DFT results

4H-SiC (space group P63mc), W on C's site, 4H polytype, hexagonal (h) C site, neutral, W relaxed off the site, like an interstitial beside a vacancy, averaged over directions
functional: PBEsol (partly with r2SCAN force constants) + T-matrix and Boltzmann transport
remark: the same calculation in r2SCAN missed its lab check; rough, as it's largely extrapolated to long waves; from a small supercell, whose images affect the defect strongly
phonon thermal conductivity at 300 K and a defect density of 1 × 10²¹ cm⁻³: 28.2 W/(m·K)